Calculated properties

Task: estimate the DFT (PBEsol) result for PdIn4 in P4/nbm.
Answer: lowest Γ-point phonon frequency excluding acoustic modes (imaginary reported as negative) 42.23 cm⁻¹

Task: estimate the rVV10 result for RhPoAt in C2/m, monoclinic.
Answer: lowest Γ-point phonon frequency excluding acoustic modes (imaginary reported as negative) 50.45 cm⁻¹